Computed values

Calculations on a neutral Cu-site vacancy in Al$_{2}$Cu in #63 (cell size N$_{atoms}$ = 36) with r2SCAN yield a DOS within ~0.4 eV of E$_{F}$ of 0.321 states/eV per atom.

Calculations on WB$_{4}$ in #71 with PBEsol yield a DOS within ~0.4 eV of E$_{F}$ of 0.104 states/eV per atom.

With vdW-DF-cx, we obtain for Al at the Si position (next to 5 Si and 5 W) in ordered WGe$_{0.5}$Si$_{1.5}$ in #39 (x_Al = 16.7%) a DOS within ~0.4 eV of E$_{F}$ of 0.237 states/eV per atom.

With RPBE, we obtain for hexagonal Ta$_{5}$Si$_{3}$ in #193 a DOS within ~0.4 eV of E$_{F}$ of 0.614 states/eV per atom.

With r²SCAN+rVV10, we obtain for HfPtS2Te2 in Pm a DOS within ~0.4 eV of E$_{F}$ of 0.147 states/eV per atom.

With rVV10, we obtain for Nb substituting for Ta in Hf3TaSe7Te in P3m1 (1 in 4) a DOS within ~0.4 eV of E$_{F}$ of 0.295 states/eV per atom.

With r2SCAN, we obtain for Zr$_{2}$Au in #139 (remark: doubtful: the average over energy may be far from the value at the Fermi level itself, and can even change the other way) a DOS within ~0.4 eV of E$_{F}$ of 0.585 states/eV per atom.

With RPBE, we obtain for a neutral N interstitial in simple cubic Ge in Pm-3m (32-atom cell) a DOS within ~0.4 eV of E$_{F}$ of 0.492 states/eV per atom.

Calculations on a neutral Al-site vacancy in Zr$_{4}$Al$_{2}$CO in #164 (cell size N$_{atoms}$ = 32) with PBE yield a DOS within ~0.4 eV of E$_{F}$ of 0.507 states/eV per atom.

Calculations on Hf at the Zr position in ZrAg in #166 (substitution level 1/16) with r2SCAN yield a DOS within ~0.4 eV of E$_{F}$ of 0.915 states/eV per atom.

Calculations on Pt substituting for Cu (8-fold site) in CoCu3Al2 in R-3m (16.7% Pt) with PBE yield a DOS within ~0.4 eV of E$_{F}$ of 0.723 states/eV per atom, a spin polarization near E$_{F}$ of -33.00 %, a cell spin magnetic moment of 1.849 μB and a largest on-site spin moment of 0.881 μB.

With r²SCAN+D3(BJ), we obtain for As substituting for Si in Ta4C3Si in P63/mmc (25% As) a DOS within ~0.4 eV of E$_{F}$ of 0.332 states/eV per atom.